DFT results

rev-vdW-DF2 run on reaction MoH2Cp2* → MoH2(Cp)* + (Cp)* on Mo(110) precovered with 4.6 H per nm², slab cell with a surface area of 1.75 nm² (remark: this method missed its lab check on clean surfaces' barriers) finished: forward barrier E_a,fwd, referenced to the adsorbed reactant = 0.26 eV, E_a,app (from the gas-phase reactant) = -4.23 eV
optB88-vdW//rev-vdW-DF2 run on bond scission of adsorbed CH₂CHCHCH that gives CH₂CHCHC* and H* on ruthenium (101̄1) (remark: the same calculation in rev-vdW-DF2 missed its lab check) finished: forward barrier E_a,fwd, referenced to the adsorbed reactant = 0.26 eV
r2SCAN+rVV10//rev-vdW-DF2 run on HCN* → CH* + N* on Ir(111) precovered with 5.8 × 10¹⁴ CH cm⁻², slab cell with a surface area of 1.03 nm² (remark: the same calculation in rev-vdW-DF2 missed its lab check on clean surfaces' barriers) finished: forward barrier E_a,fwd, referenced to the adsorbed reactant = 1.28 eV, reverse activation barrier from the separately adsorbed products = 1.88 eV, E_a,app (from the gas-phase reactant) = 0.16 eV, ΔE_a,app (covered − clean), with gas-phase reference states = 0.96 eV
r2SCAN+rVV10//rev-vdW-DF2 run on bond scission of adsorbed CFC(O)O that gives CC(O)O* and F* on rhodium (211) (remark: the same calculation in rev-vdW-DF2 missed its lab check; the slab's lower magnetic state isn't used) finished: forward barrier E_a,fwd, referenced to the adsorbed reactant = 0.66 eV
optB88-vdW//rev-vdW-DF2 run on surface reaction CHNH₂_ads → CNH₂_ads + H_ads on C54-type TiSi₂(131) terminated by both Si and Ti atoms (axis convention a < b < c) (remark: the same calculation in rev-vdW-DF2 missed its lab check) finished: forward barrier E_a,fwd, referenced to the adsorbed reactant = 0.78 eV
rev-vdW-DF2 run on reaction Ti(N(CH3)2)2(NH2)(Cp)* → Ti(N(CH3)2)2Cp(NH)* + H* on N/Ti-terminated TiN(100) (remark: this method missed its lab check) finished: forward barrier E_a,fwd, referenced to the adsorbed reactant = 1.13 eV